{"compound": "C13H18N4S", "space_group": "P-1", "method": "r2SCAN+rVV10 shifted to the HSE06 gap", "photon energy hν at the 1 per micron onset of direct absorption [eV]": 4.72, "calculated absorption onset energy minus bandgap [eV]": 0.01, "photon energy hν at the 10 per micron onset of direct absorption [eV]": 4.75, "direct contribution to the absorption coefficient at 589 nm [per μm]": 0.00, "η_max of an ideal 0.5 μm thick solar cell (direct transitions only) [%]": 0.0}
{"compound": "NaZn(CO3)(OH)", "space_group": "Pc", "method": "r2SCAN shifted to the HSE06 gap", "photon energy hν at the 1 per micron onset of direct absorption [eV]": 6.43, "calculated absorption onset energy minus bandgap [eV]": 0.81, "photon energy hν at the 10 per micron onset of direct absorption [eV]": 7.35, "direct contribution to the absorption coefficient at 589 nm [per μm]": 0.00, "η_max of an ideal 0.5 μm thick solar cell (direct transitions only) [%]": 0.0}
{"compound": "K2HgCl4·H2O", "space_group": "Pbam", "method": "r2SCAN shifted to the HSE06 gap", "photon energy hν at the 1 per micron onset of direct absorption [eV]": 4.31, "calculated absorption onset energy minus bandgap [eV]": 0.36, "photon energy hν at the 10 per micron onset of direct absorption [eV]": 4.78, "direct contribution to the absorption coefficient at 589 nm [per μm]": 0.00, "η_max of an ideal 0.5 μm thick solar cell (direct transitions only) [%]": 0.0}
{"compound": "TlCeIn2Cl6", "space_group": "R3", "method": "r2SCAN+U shifted to the HSE06 gap", "photon energy hν at the 1 per micron onset of direct absorption [eV]": 5.04, "calculated absorption onset energy minus bandgap [eV]": 0.84, "photon energy hν at the 10 per micron onset of direct absorption [eV]": 5.92, "direct contribution to the absorption coefficient at 589 nm [per μm]": 0.00, "η_max of an ideal 0.5 μm thick solar cell (direct transitions only) [%]": 0.0}